Computed values

At the r²SCAN+rVV10 level, the In2Se5(10-1) surface (space group #12) (remark: perhaps lowered by a distortion) shows a surface energy of 0.17 J m⁻².
At the hybrid DFT (HSE06) level, olivine LiMgAsO4 shows a formation energy of -2.07 eV atom⁻¹.
At the DFT (r2SCAN) level, VRh (space group #65) shows a formation energy of -0.44 eV atom⁻¹.
At the DFT (r2SCAN) level, TaNb4C5 (space group Immm) shows a mass per unit volume of 9.06 g/cm^3, a decomposition energy (negative if stable) of 10 meV/atom, an atomisation energy per atom of 7.82 eV atom⁻¹ and a DOS(EF) of 0.35 per eV per atom.
At the DFT (r2SCAN) level, the barium calcium tungstate(001) surface (space group #87) (remark: from the mean of two faces 1.1 eV apart; about 1.4 eV less on a face of like energy) shows an electron affinity χ from a semilocal functional of 1.76 eV and an IE (semilocal DFT) of 5.16 eV.
At the the study of adsorption in HSE06 (starting from r²SCAN's structures) level, the nickel(II) oxide(100) surface (space group #225) shows an OH adsorption energy (HSE06) of 1.94 eV.
According to vdW-DF-cx, lanthanum tritelluride (space group #63) has a mass per unit volume of 6.90 g/cm^3, a decomposition energy (negative if stable) of -10 meV/atom and a DOS(EF) of 0.25 per eV per atom. In experiments on LaTe3 (Cmcm), the density is 6.88 g/cm³ (orthorhombic (pseudotetragonal)).
According to DFT (r2SCAN), Ti2Ta2In (space group #166) has a formation energy of -0.02 eV atom⁻¹.
According to DFT (r2SCAN), an isolated Ta solute atom in ZrMoN (space group #129) has a solution energy of Ta of -1.50 eV, an E_sol(Ta) at the solubility limit of 0.00 eV and a ΔV per Ta atom of -4.2 Å^3.
At the r²SCAN+rVV10 level, Li2SnS3 (space group #15) shows a bulk modulus K of 48 GPa.
At the DFT (r2SCAN) level, the ScMnPt6(111) surface (space group #123) shows a vacuum work function of 4.62 eV.
According to hybrid DFT (HSE06), MgZn3O4 (space group Pmc21) has a volume per atom of 11.9 Å³/atom.
At the DFT (r2SCAN) level, Pb3TiO5 (space group #11) shows a mass per unit volume of 8.36 g/cm^3, a decomposition energy (negative if stable) of 10 meV/atom and an atomisation energy per atom of 5.00 eV atom⁻¹.
According to DFT (r2SCAN), the (101) surface of MgRhSi (space group Pnma) has a vacuum work function of 3.75 eV.
At the DFT (r2SCAN) level, ZrZn3 (space group #194) shows a lowest antisite pair formation energy of 2.53 eV.
According to DFT (r2SCAN), the (100) surface of Sr3Sc2O6 (space group I4/mmm) has a surface energy of 0.91 J m⁻².
According to the study of doping limits (r²SCAN+rVV10, against HSE06's band edges), Mg2Ga2Se2S3 (space group #164) has an n-type doping limit below the CBM of 0.22 eV and a p-type dopability limit above the valence band edge of 0.59 eV.
According to DFT (r2SCAN), the AgAl8(411) surface (space group #139) has a vacuum work function of 4.21 eV.
According to DD-r²SCANH with spin-orbit coupling, hardystonite (Ca2ZnSi2O7) has a calculated electronic band gap of 7.87 eV.
According to DFT (r2SCAN), HoFe6Ga6 (space group #71) has a shear elastic modulus of 72 GPa and a Young's modulus of elasticity of 183 GPa.
At the DFT (r2SCAN) level, Zr2ZnAl3 (space group #166) shows a volume per atom of 17.3 Å³/atom.
According to DFT (r2SCAN), CaMg4Zn2 (space group I4/mmm) has a shear elastic modulus of 19 GPa and a Young's modulus of elasticity of 50 GPa.
At the r²SCAN+rVV10 level, Nd2Al3Ge (space group Pmm2) shows an elongation of the equilibrium morphology of 1.02, a flatness of the minimum-surface-energy crystal shape of 1.041, a weighted surface energy of the Wulff shape of 1.31 J m⁻², a ΔEf (5 nm particle) of -0.424 eV atom⁻¹ and a Wulff shape sphericity Ψ of 0.94.
At the DFT-PBEsol level, Hf6Ni8Be15 (space group #225) shows a magnetic moment per atom of 0.00 μB per atom.